Calculated properties

Calculations on RhAg7 (space group Fm-3m) with GGA-PBEsol yield a mean density of states in a window of roughly ±0.4 eV centred on E$_F$ of 0.460 states/eV per atom, a modulus of rigidity (Hill average) of 36.77 GPa, an aggregate Young's modulus Y (VRH) of 101.1 GPa, a Γ-point frequency of the computational cell's topmost phonon branch of 194.1 1/cm, a ν$_{VRH}$ of 0.374 and an aggregate compressional wave velocity V$_P$ of 4.081 km/s.
Calculations on Sc$_6$ZnAl$_5$ (space group Cmmm, orthorhombic) with GGA-PBEsol yield a mean density of states in a window of roughly ±0.4 eV centred on E$_F$ of 0.510 states/eV per atom.
With GGA-PBEsol, we obtain for La$_2$Fe$_2$SiGe$_3$ (space group Pm, monoclinic) a mean density of states in a window of roughly ±0.4 eV centred on E$_F$ of 0.580 states/eV per atom.
Calculations on Cu$_8$Al$_3$ (space group C2/m, monoclinic) with r2SCAN meta-GGA yield a mean density of states in a window of roughly ±0.4 eV centred on E$_F$ of 0.262 states/eV per atom.
With WC, we obtain for Pd2CuSn (space group Pmma) a mean density of states in a window of roughly ±0.4 eV centred on E$_F$ of 0.454 states/eV per atom.
Calculations on Ag7Ni2Sn2Sb (space group P-3m1) (at 12 GPa) with r2SCAN meta-GGA yield a mean density of states in a window of roughly ±0.4 eV centred on E$_F$ of 0.315 states/eV per atom.
With optB88-vdW, we obtain for TaMo$_3$Ru$_{10}$Co$_2$ (space group I4/mmm, tetragonal) (P = 10 GPa) a mean density of states in a window of roughly ±0.4 eV centred on E$_F$ of 0.967 states/eV per atom.
With TASK, we obtain for Ir$_3$Pt$_9$Al$_4$ (space group Amm2, orthorhombic) a mean density of states in a window of roughly ±0.4 eV centred on E$_F$ of 0.571 states/eV per atom.